Task: estimate the HISS result for a (100) film of Ba2MgF6 (~8 Å thick, indexed on the ordered crystal's axes, outermost F replaced by Cl).
Answer: ionization potential 8.64 eV

Q: What does DFT-HSE06 give for the (0001) face of YBiO3 (space group R-3) (19.7-Å-thick slab)?
A: The ionization potential is 6.90 eV.